Simulation summary

- diamond cubic silicon, vanadium interstitial, charge 0, spin 5/2, about Td symmetry, nucleus: Si with 4 Si at 2.35 to 2.36 Å, 4.51 Å from the atom with the most spin, mean of 12 alike: HSE06 (remark: the ground state is unsure) net spin on the atom (in its Voronoi cell) 0.011 electrons, net s spin on the atom (in its PAW sphere) 0.002 electrons, net p spin on the atom (in its PAW sphere) -0.002 electrons, net d spin on the atom (in its PAW sphere) 0.002 electrons
- m-hafnia, copper-for-hafnium substitution (CuHf), charge +1, spin 1, about C1 symmetry, nucleus: Cu with 4 O at 1.80 to 1.84 Å, part of the defect, 1.84 Å from the atom with the most spin: DD-PBE0 on HSE06 geometries (remark: a lower, rearranged state exists; the ground state is unsure) net spin on the atom (in its Voronoi cell) 0.009 electrons
- 3C-silicon carbide (F-43m), nitrogen–vacancy complex (NC–VC), 3C polytype, charge 0, spin 1/2, about Cs symmetry, nucleus: Si with 4 C at 1.88 to 1.89 Å, 3.06 Å from the atom with the most spin, mean of 2 alike: HSE06 net spin on the atom (in its Voronoi cell) 0.014 electrons, net s spin on the atom (in its PAW sphere) 0.002 electrons, net p spin on the atom (in its PAW sphere) 0.006 electrons, net d spin on the atom (in its PAW sphere) 0.003 electrons